Computed values

crystal & symmetry & system & method & remark & result \\
\hline
rhombohedral Al₂Au₄CuMg (10-10) surface & R-3m & thickness t = 6.4 Å & vdW-DF3-opt1 & doubtful: the cells may differ in a second way, such as a distortion that only some of them made, so their differences needn't come from the stated change & work function 4.6 eV \\
AuTlS2 & P4/mbm & Ag substituting for Au, 1 in 8 & DFT-PBEsol & - & substitution energy 0.5 eV \\
triclinic Ge₂SeSn₂Te₃ & P-1 & - & N12 & - & volume 28 Å³ per atom \\
LiO3 & Imm2 & (100) surface, 4.1 Å film & DFT-HSE06 & - & computed band gap 0.0 eV \\